{"formula": "ordered HfS1.75Se0.25", "sg": "P3m1", "case": "-2.25% biaxial strain parallel to (0001), zero out-of-plane strain", "xc": "r2SCAN+rVV10", "hole effective mass mh* harmonically averaged over directions [m₀]": 0.338, "E_strain [meV per atom]": 13.94, "mean in-plane stress σ∥ (positive = tensile) [GPa]": -4.431}
{"formula": "ordered RuCl1.5Br1.5", "sg": "Amm2", "case": "ε_biax = +1.6% in the (001) plane", "xc": "rVV10", "V/N [Å3/atom]": 25}
{"formula": "Sb3GaO4S2", "sg": "Amm2", "case": "pressurized to 8 GPa", "xc": "DFT (PBEsol)", "lattice constant a [angstrom]": 5.020, "lattice constant b [angstrom]": 5.025, "lattice parameter c [angstrom]": 11.06, "density [g cm⁻³]": 6.701, "average nearest-neighbor distance ⟨dNN⟩ [angstrom]": 2.232, "average distance from the Ga site to its 4 nearest neighbors [angstrom]": 2.022}
{"formula": "FeCoPtNi", "sg": "Pmmm", "xc": "DFT (PBEsol)", "E_f [eV/atom]": -0.1}